| compound | case | method | remark | result |
|---|---|---|---|---|
| a free-standing (110) film of 6 cation layers cut from non-polar orthorhombic (Pbcn) HfO2 | indexed on a 4.9 × 5.7 × 5.2 Å cell, bare | r²SCAN on r²SCAN+rVV10 geometries | not checked against measurements | surface energy (mean of both faces) 1.61 J/m²; energy relative to the bulk monoclinic (P21/c) phase 421.6 meV per cation; energy of the crystal that it was cut from relative to the bulk monoclinic (P21/c) phase 92.7 meV per cation; magnitude of the difference between its faces' vacuum levels 0.00 eV |
| a free-standing (100) film of 6 cation layers cut from antipolar orthorhombic (Pbca) ZrO2 | indexed on a 10.1 × 5.3 × 5.1 Å cell, at +1.5% biaxial strain, bare | one-shot HSE06 on r²SCAN+rVV10 orbitals and geometries | not checked against measurements | surface energy (mean of both faces, relative to the equally strained crystal) 1.66 J/m²; energy relative to the bulk monoclinic (P21/c) phase without strain 554.7 meV per cation; energy of the equally strained crystal that it was cut from relative to the bulk monoclinic (P21/c) phase without strain 79.2 meV per cation |